{"compound": "amorphous InGaO_x (In/Ga = 1/2)", "system": "Ga atom (bonded to 4 O; 3.83 Å from the defect) at an O vacancy holding one H (charge +1; as H on metal; the missing O was bonded to 1 In and 2 Ga; nearest metals Ga at 1.9 Å, In at 2.3 Å, Ga at 2.5 Å, Ga at 2.8 Å and Ga at 3.5 Å)", "method": "r²SCAN", "remark": "not checked against measurements; a learned potential made the glass; without the cell's charged background, about 0.2 eV higher per unit of positive charge; with the core hole its sign may differ", "initial-state contribution to the Ga 1s binding energy shift from the average over Ga atoms in the defect-free film [eV]": 0.04, "initial-state Ga 1s core-level shift (CLS) from the same atom's binding energy in the pristine structure [eV]": 0.10}